First-principles data

formula & space group & functional & result & observed \\
\hline
cubic TlI & - & r2SCAN meta-GGA & density 7.19 g/cc; decomposition energy ΔEd (compound minus competing phases) 20 meV/atom; cohesive energy 2.41 eV/atom & density = 7.37 g/cm³ (high-temperature cubic, powder, 293 K, X-ray density, X-ray diffraction), cohesive energy = 98.9 kcal/mol, or 2.14 eV per atom (CsCl type) \\
rubidium scandium tungsten oxide RbScW₂O₈ & No. 164 & HSE06 hybrid DFT & calculated band-gap energy 5.75 eV & - \\